Computed values

When the (01-18) surface of Ac4N3 (space group R-3m) is calculated with r²SCAN, the work function is 2.5 eV. We ran r²SCAN on the (101) surface of NiAuIn4 (space group P4/mmm) (no spin) and found that its work function is 4.2 eV. When a (201)-oriented orthorhombic Pr4As3Se surface (space group #65) is calculated with r²SCAN, the work function is 3.2 eV. When a (11-20)-oriented hexagonal Zr5Sn3N surface (space group #193) is calculated with r²SCAN, the work function is 4.5 eV. When the (101) surface of PdPtSi2 (space group P21/m) is calculated with r²SCAN, the work function is 4.8 eV. When the (010) surface of LuWN2 (space group Pnma) is calculated with r²SCAN+rVV10, the work function is 3.6 eV. When a (110)-oriented tetragonal Rh2TeO6 surface (space group #136) is calculated with r²SCAN+U, the work function is 6.2 eV. We ran r²SCAN on a (210)-oriented tetragonal HfNi4As2 surface (space group #136) (no spin) and found that its work function is 4.3 eV. Experimentally, Fe2B (I4/mcm) has a work function of 3.3 eV. When a (332)-oriented tetragonal Fe2B surface is calculated with r²SCAN, the work function is 4.6 eV. We ran r²SCAN on the (111) surface of ScNi (space group Pm-3m) (no spin) and found that its work function is 3.3 eV. When a (210)-oriented orthorhombic CaNiIn3 surface (space group #62) (no spin) is calculated with r²SCAN, the work function is 3.9 eV. When a (110)-oriented cubic Pd2AgBi surface (space group #225) is calculated with r²SCAN, the work function is 4.5 eV. We ran r²SCAN on a (103)-oriented tetragonal Ag4Zn3 surface (space group #139) and found that its work function is 4.3 eV. When a (110)-oriented cubic YRh2Si surface (space group #225) is calculated with r²SCAN, the work function is 3.4 eV. We ran r²SCAN on the (30-31) surface of ZrFe3Si2 (space group P6/mmm) and found that its work function is 4.1 eV. We ran r²SCAN on a (221)-oriented tetragonal Fe3Co surface (space group #123) and found that its work function is 4.2 eV. We ran r²SCAN on a (111)-oriented cubic Sm2TlTe surface (space group #225) and found that its work function is 3.6 eV. When a (11-20)-oriented hexagonal Ta5N6 surface (space group #193) is calculated with r²SCAN, the work function is 3.8 eV. When a (150)-oriented orthorhombic CaAu surface (space group #63) is calculated with r²SCAN+rVV10, the work function is 3.0 eV. When the (111) surface of AuSe4S2Br2 (space group P-1) is calculated with r²SCAN+rVV10, the work function is 5.0 eV. We ran PBEsol on a (10-1)-oriented monoclinic Cu2ZrTe3 surface (space group #12) and found that its work function is 4.3 eV. We ran r²SCAN on the (101) surface of Ti2V3C4 (space group C2/m) and found that its work function is 4.1 eV. We ran r²SCAN+rVV10 on the (111) surface of Mg7Au2In (space group P4/mmm) and found that its work function is 4.0 eV. We ran r²SCAN on a (010)-oriented orthorhombic Hf2NbSn surface (space group #63) and found that its work function is 4.4 eV. When a (001)-oriented tetragonal V3Au2 surface (space group #139) is calculated with r²SCAN, the work function is 4.4 eV. When a (131)-oriented monoclinic Pr3GaTe2 surface (space group #12) is calculated with r²SCAN+rVV10, the work function is 3.5 eV. When a (110)-oriented D022 NbNi3 surface (no spin) is calculated with r²SCAN, the work function is 4.6 eV. When a (210)-oriented orthorhombic Ru2Si surface (space group #62) is calculated with r²SCAN+rVV10, the work function is 5.0 eV. We ran r²SCAN on a (010)-oriented orthorhombic Sc5AsS4 surface (space group #71) and found that its work function is 2.9 eV. We ran r²SCAN on a (2-1-11)-oriented trigonal Hf6CN2 surface (space group #162) and found that its work function is 3.9 eV. When a (001)-oriented tetragonal ThOs2Ge2 surface (space group #139) is calculated with r²SCAN+rVV10, the work function is 2.9 eV. When the (21-30) surface of Sc2Fe3Al (space group P63/mmc) is calculated with r²SCAN, the work function is 3.6 eV.